Calculated properties

PBEsol predicts that HfZr3Se8 (P1) has an energy of formation of -1.3 eV/atom.
GLLB-SC gives SnZn2S3 (P3m1) a theoretical band gap of 1.3 eV.
AM05 gives RuPtAgAl (F-43m) an energy of formation of -0.1 eV/atom.
MACE-MPA-0 (machine-learned potential) gives Rb2AgI3 (P-3m1) (remark: without LO-TO splitting) a top optical phonon of 122 cm-1.
PBE predicts that Mg5In2 (C2/m) (+2% biaxial strain in the (100) plane) has a density of states within about 0.4 eV of the Fermi level of 0.362 states/eV per atom.
rev-vdW-DF2 predicts that Sc₂Ge₂O₅ (P3̄m1) has a mean electron mass of 0.63 m_e.
PBE gives Ba₂SnTiO₆ (P4/mmm) (external pressure of 8 GPa) (remark: doubtful) a hole mass (harmonic mean over directions) of 1.075 m_e.
WC gives ordered Cd₀.₂₅Hg₀.₇₅S (P3m1) an energy of formation of -0.3 eV/atom.
PBE gives pyrochlore Y₂Mn₂O₇ (magnetic moments reversed on every other (001) plane) (remark: doubtful: it includes the strain energy of another functional's geometry) an energy relative to the ferromagnetic start of 7.08 meV per Mn atom.
PBEsol gives Sn2SiGe3 (Imm2) (+0.5% biaxial strain in the (001) plane) a longest distance from Ge to its first shell of neighbours of 2.628 Å and a strain normal to the (001) plane of -0.438 %.
PBEsol predicts that ordered In₀.₅Al₀.₅Te (R3̄m) (ε_[112̄0] = -1.2%, uniaxial) has a density of states within about 0.2 eV of the Fermi level of 0.235 states/eV per atom, a mean Fermi velocity of 7.015 10⁵ m/s, an energy relative to the unstrained cell of 0.568 meV/atom and a uniaxial stress, positive in tension of -0.484 GPa.
PBEsol gives ZrPtSi (Pnma) (ε_biax = -1.5% in the (001) plane) (remark: without LO-TO splitting) a top optical phonon of 391 cm-1.
LDA gives fcc Ge (external pressure of 1.5 GPa) a density of 6.791 g/cm³, a mean distance to the nearest neighbour of 2.928 Å and a shortest distance from Ge to another atom of 2.928 Å. Experimentally, Ge (Fd-3m) at ambient pressure has a density of 5.327 g/cm³ (298 K, given as specific gravity).
LDA gives B3 AlAs (ε_[111] = -1%, uniaxial) a theoretical band gap of 1.5 eV. Measurements on unstrained AlAs (F-43m) find a band gap of 2.15 eV (300 K).
PBE+D3 gives monoclinic Ga₂S₃ a theoretical smallest direct gap of 1.591 eV. Experimentally, it has a band gap of 3.2 eV.
PBE predicts that CdHgZn₂S₄ (Cm) has a hole mass (harmonic mean over directions) of 0.305 m_e, a shear modulus (Hill average) of 22.18 GPa, a Young's modulus (Hill average) of 59.04 GPa, a Poisson's ratio (Hill average) of 0.331 and a longitudinal speed of sound in a polycrystal of 4.142 km/s.
PBE0@PBE predicts that Bi₂TaNbO₈ (Pm) (uniaxially strained by +3% along [100], zero transverse strain) has a theoretical band gap of 4.2 eV.
PBE gives L12 TiPt₃ (remark: without LO-TO splitting) a top optical phonon of 171 cm-1.
rSCAN gives Ni₂PdIn₃ (Cmmm) a volume of 18 Å³/atom.
PBE predicts that CoNi₃B₂ (Fmm2) (ε_[001] = +3%, uniaxial) has a volume of 9 Å³/atom.
PBEsol gives LaBiFe₂O₆ (R3) (ε_biax = +0.8% in the (0001) plane) (remark: doubtful) an energy relative to the unstrained cell of 1.337 meV/atom and a mean in-plane stress, positive in tension of 2.278 GPa.
rev-vdW-DF2 gives MnI₂ (C2/m) (remark: doubtful) a mean electron mass of 1.38 m_e.
LDA predicts that NbMoS₄ (P6̄m2) (ε_[11̄00] = -1%, uniaxial) has a volume of 17 Å³/atom.
PBE+D3(BJ) predicts that t-Se has a lattice constant a of 4.040 Å, a lattice constant c of 5.134 Å, a density of 5.421 g/cm³, a mean distance to the nearest neighbour of 2.445 Å, a shortest distance from Se to its first shell of neighbours of 2.445 Å and a longest distance from Se to its first shell of neighbours of 2.445 Å. In the lab, Se (P3221) shows a = 4.36, c = 4.95 Å (298 K, crystalline) and a density of 4.81 g/cm³ (hexagonal chains, 298 K).